According to HSE06 ΔSCF on r2SCAN+rVV10 geometries, an O atom (bonded to C, and to Cu of the surface) of intact adsorbed HCOOH on bare Cu2O(111) (coverage 0.81 per nm²) (remark: not checked against measurements; another termination may be more stable; the surface is metastable, as it has a lower form; partly dissociated, with a bond stretched by over 18%; includes a rearrangement of the slab) has an E_B(O 1s) − E_B(O 1s, O bonded to C in HCOOH gas) of -1.09 eV.
At the HSE06 level, the (Zn_In–Zr_In) defect complex in bixbyite indium(III) oxide (Ia-3) (in its lowest form at each charge) (remark: not checked against measurements) shows a formation energy change ΔE_form of the defect in charge state 0 for a -1.5% hydrostatic change in cell volume of -76 meV, a formation energy change ΔE_form of the defect in charge state 0 for a +1.5% hydrostatic change in cell volume of 71 meV, a formation energy shift for q = 0 under -2% in-plane biaxial strain on (001), energetically preferred orientation of -134 meV, a formation energy shift for q = 0 under +2% in-plane biaxial strain on (001), energetically preferred orientation of 61 meV, a formation enthalpy change of the defect in charge state 0 with uniaxial loading along [110] to -1% strain, preferred orientation of -31 meV and a formation enthalpy change of the defect in charge state 0 with uniaxial loading along [110] to +1% strain, preferred orientation of 11 meV.
According to RPBE//r2SCAN+rVV10, the removal of one surface atom as SiF(g) on OH-capped Si(111) with 2.6 OH per nm² swapped for F (one OH on every top Si before exchange) (1.15 nm² cell) (remark: not checked against measurements; an upper bound) has a ΔE_removal at the most favorable site found, with any ligands drawn from the surface of 5.04 eV.
At the r2SCAN molecular dynamics level, one impact of a neutral 35 eV Ar atom on fluorinated monoclinic HfO2(-111), with 18.3 F per nm² (incident along the normal, aimed at a point 0.1 Å from the highest atom, which is F, on a line that passes 0.08 Å from F 1.8 Å above the top and 0.69 Å from Hf at the top, slab at 0 K, depths below the host's highest atom, negative above it) (remark: the total energy wasn't well conserved; one trajectory, not a mean) shows a change in potential energy ΔU at t = 82.7 fs of 17.42 eV, a change in potential energy ΔU at t = 124 fs of 19.29 eV, a change in potential energy ΔU at t = 166 fs of 18.69 eV, a change in potential energy ΔU at t = 208 fs of 17.31 eV and a change in potential energy ΔU at t = 502 fs of 12.98 eV.
According to DD-PBE0 on HSE06 geometries, Li on Al's site next to Ti on Al's site in wurtzite AlN (P63mc) (charge +1, spin 1, about C1 symmetry, nucleus: Al with 4 N at 1.87 to 1.89 Å, 1.89 Å from the atom with the most spin) (remark: the ground state is unsure; the isotropic part lacks core polarization) has an a_iso(²⁷Al) of -14.5 MHz and a ²⁷Al dipolar hyperfine coupling b (A_∥ = a_iso + 2b) of 0.77 MHz.
At the rev-vdW-DF2 level, Al(C2H5)F(ads) → AlF(ads) + C2H5(ads) on Ni2Al3(10-11) with Al termination (remark: the barrier may be too low, as DFT didn't follow the whole path) shows an Al–C distance in the transition state, breaking bond of 2.58 Å, an imaginary frequency of the transition state (magnitude, rigid slab) of 38 1/cm, a net QTAIM charge on the adsorbate in the transition state of -0.80 e and a ΔZPE‡ (forward) of -0.03 eV.
At the rev-vdW-DF2 level, the reaction COH* → OH* + C* on Al/Cu-terminated θ-CuAl2(101) (remark: this method missed its lab check) shows an activation barrier relative to the adsorbed reactant of 0.16 eV.
At the PBEsol (partly with r2SCAN force constants) + T-matrix and Boltzmann transport level, Br_O in ZnInGaO4 (indium gallium zinc oxide) (R3m) (ordered model, (1 Ga + 3 Zn)-coordinated O site, charge +1, no free-carrier scattering, 1e20 defects/cm³) (remark: the same calculation in r2SCAN missed its lab check on dopants that give free carriers; the defect's scattering is probably a little low; the real, disordered material conducts heat much less well) shows an average inverse phonon lifetime due to defects at 0.5 THz of 0.014 ns⁻¹, an average inverse phonon lifetime due to defects at 1 THz of 0.40 ns⁻¹, an average inverse phonon lifetime due to defects at 1.5 THz of 6.1 ns⁻¹, an average inverse phonon lifetime due to defects at 2 THz of 140 ns⁻¹, an average inverse phonon lifetime due to defects at 3 THz of 65 ns⁻¹ and an average inverse phonon lifetime due to defects at 4 THz of 69 ns⁻¹.
At the r2SCAN on HSE06 geometries level, the (Ga_Al–Ga_Al) defect complex in alpha-aluminum oxide (R-3c) (charge -1, spin 1/2, about C1 symmetry, nucleus: O with 2 Al at 1.80 to 1.89 Å and 1 Ga at 1.86 Å, 2.29 Å from the atom with the most spin) (remark: this charge is never the stable one) shows an e²qQ/h for ¹⁷O of -3.12 MHz and a ∫(ρ↑ − ρ↓) dV over the atom's Voronoi cell of 0.045 electrons.
According to r2SCAN ΔSCF on r2SCAN+rVV10 geometries, a C atom (bonded to O and 2 C, and to Ru of the surface; one of 2 alike) of intact adsorbed 2,2,6,6-tetramethyl-3,5-heptanedione (enol) on clean Ru(0001) surface (coverage 0.63 per nm²) (remark: not checked against measurements) has a core-level C 1s binding-energy shift (relative to C bonded to O and 2 C in gaseous Hthd, a mean over 2 such atoms, after adding the adsorbate-free surface's work function) of -2.26 eV, an initial-state part of the C 1s shift (relative to C bonded to O and 2 C in gaseous Hthd, a mean over 2 such atoms, after adding the adsorbate-free surface's work function) of 0.77 eV and a final-state (screening) part of the C 1s shift (relative to C bonded to O and 2 C in gaseous Hthd, a mean over 2 such atoms, after adding the adsorbate-free surface's work function) of -3.03 eV.
According to LDA, anatase TiO2 with 4 Mg for Ti and 8 Sb for Ti in 12 formula units (lowest arrangement found, stress-free, space group Cm, the ideal anatase cell's axes a ≤ b) (remark: the same calculation in PBEsol on the r2SCAN+rVV10 structure missed its lab check) has an electronic contribution to the permittivity along a of 3.86, a high-frequency dielectric constant along b of 3.94 and an ε_∞ along c of 3.95.
At the r2SCAN level, an extra Ir atom in amorphous SiO2 of ordinary density, built by bond switching (charge +1, Fermi level at mid-gap, mean over cells' lowest sites) (remark: not checked against measurements; the glass is a bond-switching model) shows a solution energy relative to bulk Ir of 5.56 eV and a solution energy relative to a free Ir atom of -1.54 eV.
According to HSE06, Ru_Ge in rutile germania (charge +1, spin 3/2, about D2h symmetry, nucleus: O with 2 Ge at 1.90 to 1.95 Å and 1 Ru at 1.91 Å, 1.91 Å from the atom with the most spin, mean of 4 alike) has an isotropic ¹⁷O HFCC of -3.74 MHz, an A_dip(¹⁷O) (A∥ = A_iso + 2A_dip) of -6.31 MHz, an e²qQ/h for ¹⁷O of 6.36 MHz, an electric field gradient asymmetry parameter of 0.13, a ∫(ρ↑ − ρ↓) dV over the atom's Voronoi cell of 0.143 electrons and a l = 0 projected spin population in the atom's PAW sphere of 0.002 electrons.
According to binary-encounter-Bethe (BEB) theory on G0W0 levels//ωB97X-D3(BJ), gaseous SiMe2(OEt)2 (name: diethoxydimethylsilane) (remark: not checked against measurements) has a total cross section for ionization by electron impact at 100 eV of 24.0 Å², a total cross section for ionization by electron impact at 200 eV of 19.2 Å², a total cross section for ionization by electron impact at 500 eV of 11.3 Å² and a total cross section for ionization by electron impact at 1000 eV of 6.86 Å².
According to RPBE on rescaled rev-vdW-DF2 geometries, Si occupying an interstitial site under the Al-terminated (110) surface of gamma-TiAl (indices of the four-atom cell, 1.5 Si atoms/nm², most stable site 2.15 to 5 Å deep) (remark: the same calculation in rev-vdW-DF2 missed its lab check on pure metals; a whole plane shifted sideways, so it may depend on the slab's size; metastable, as a structure with a displaced host atom lies over 1 eV lower) has an absorption energy (Si taken from solid Si, negative if exothermic) of 2.78 eV.
According to HSE06, the (Be_Si–Ti_Si) defect complex in 4H-silicon carbide (on the hexagonal site of Si and the quasi-cubic site of Si, net spin 2 μB at charge 0 and 1 μB at charge -1) (remark: the spin is unsure; such energies were too low in their lab check) has a vertical emission energy for radiative capture of an electron by the defect in charge state 0 of 2.21 eV, a vertical optical transition energy for electron ionization at q = -1 of 3.06 eV, a photon energy of vertical emission on hole capture at charge -1, if radiative of 0.08 eV and a Franck-Condon photoionization energy for hole release from charge 0 of 0.93 eV.
At the G0W0@ωB97X-D3(BJ)//ωB97X-D3(BJ) level, gaseous CH2NH2 (name: aminomethyl radical) (remark: not checked against measurements) shows an IE of occupied level 1, numbered from the top with degenerate levels merged of 7.1 eV, an IE of occupied level 2, numbered from the top with degenerate levels merged of 11.3 eV, an IE of occupied level 3, numbered from the top with degenerate levels merged of 12.7 eV, an IE of occupied level 4, numbered from the top with degenerate levels merged of 13.8 eV, an IE of occupied level 5, numbered from the top with degenerate levels merged of 14.1 eV and an IE of occupied level 6, numbered from the top with degenerate levels merged of 15.6 eV.
At the B3LYP-D4/C-PCM level, the first transition state in the aqueous oxidation of the Si-Si bond of Si(OH)3-SiH2CH3 (a cluster model of carbon-doped silicon) by peracetic acid (3 further explicit waters, etchant at 1 mol/L, multistep oxidation; at this point: Si-O forms and H transfer) shows a Si–Si(leaving group) distance of 2.345 Å, an absolute value of the imaginary frequency of 442 1/cm, a r(Si–O, forming) of 2.153 Å and a ∠(incoming group···central atom–leaving group) of 86 degrees.
At the rev-vdW-DF2 level, adsorbed SiH2Cl on the Si-terminated tetragonal-phase MoSi2(112) slab with a preadsorbed C6H6 coverage of 1.8 nm⁻² (1.65 nm² cell) shows a shortest bond between an Si atom of the adsorbate and an Si atom of the surface of 2.36 Å, a Si–H bond distance in the adsorbate of 1.50 Å and a Si–Cl bond distance in the adsorbate of 2.10 Å.
According to r2SCAN, C on O's site next to La on Hf's site in HfZrO4 (Pc) (an ordered alloy, in its lowest form at each charge) (remark: the pair may not be bound; its two charges lie on unlike sites or axes; not checked against measurements) has a (1-/3-) CTL above the VBM of 2.93 eV, a pressure coefficient of the (-1/-3) transition level relative to the valence band maximum of 25 meV/GPa and a ∂(E_CBM − ε(-1/-3))/∂P of -12 meV/GPa.
At the harmonic transition-state theory on r2SCAN+rVV10//rev-vdW-DF2 level, the H abstraction step Ir(N,N′-dimethylacetamidinate)(CO)2* → Ir(CH3NC(CH3)NCH2)(CO)2* + H* on iridium(111) at a CN precoverage of 6.2 nm⁻² (1.61 nm² cell, Me-amd: N,N'-dimethylacetamidinate) (remark: the same calculation in rev-vdW-DF2 missed its lab check on clean surfaces' barriers; the layer rearranges into a higher form than its reference, and a lower one may exist; the search may have missed a lower arrangement of the layer) shows a lg(k_fwd/s⁻¹) at 200 °C of 3.8, a lg(k_fwd/s⁻¹) at 300 °C of 5.1, a lg(k_fwd/s⁻¹) at 400 °C of 6.0 and a log₁₀ of the reaction probability per gas-surface collision at 300 °C, without blocking by the layer of 0.0.
According to HSE06, the (Hf_Y–O_i) defect complex in cubic yttria (charge 0, spin 1/2, on the Y site with 6 O at a mean 2.28 Å, about C1 symmetry, nucleus: O with 1 O at 2.16 Å, 1 Hf at 2.18 Å and 3 Y at 2.27 to 2.49 Å, 2.16 Å from the atom with the most spin) (remark: this charge is never the stable one) has a p-orbital spin population in the atom's PAW sphere of 0.298 electrons.
According to r2SCAN, an O atom (bonded to 1 Ga and 2 Zn; 3.26 Å from the defect) at an O vacancy (charge +2; the missing O was bonded to 1 Ga and 3 Zn; nearest metals Ga at 2.0 Å, Zn at 2.1 Å, Zn at 2.6 Å, Zn at 2.7 Å and Ga at 3.2 Å) in a-Ga-Zn-O (cation ratio Ga:Zn = 1:5) (remark: not checked against measurements; a learned potential made the glass; without the cell's charged background, about 0.2 eV higher per unit of positive charge; with the core hole its sign may differ) has a ΔE_B(O 1s, initial state) with respect to the pristine-film O average of 0.24 eV and an initial-state O 1s core-level binding energy shift relative to the same atom in the defect-free structure of 0.41 eV.
According to r2SCAN+rVV10 on rev-vdW-DF2 geometries, an ordered monolayer of the phosphonic acid C18H39O3P (R-PO(OH)2 → RPO3H* + ½ H2, R = octadecyl) on bare Co(0001) surface (3.17 molecules per nm², 1 per cell) (remark: not checked against measurements; uncertain by about 0.2 μB) has a change in spin moment of the ferromagnetic slab upon adsorption of 0.4 μB per molecule.